Calculated properties

At the r2SCAN meta-GGA level, MnPd4Au2 (P1) shows a Mn–Pd nearest-neighbor distance of 2.70 angstrom and a Pd–Au nearest-neighbor distance of 2.74 angstrom.